Computed values

At the hybrid DFT (HSE06) level, NbMo₂N₃ (niobium molybdenum nitride) (space group No. 182) (remark: doubtful) shows an enthalpy of mixing ΔH_mix from the P63/mmc end members MoN and NbN of -8.625 meV atom⁻¹. According to DFT-PBEsol, NbMoN2 (space group P-31m) (remark: doubtful) has an enthalpy of mixing ΔH_mix from the P63/mmc end members MoN and NbN of -15.29 meV atom⁻¹.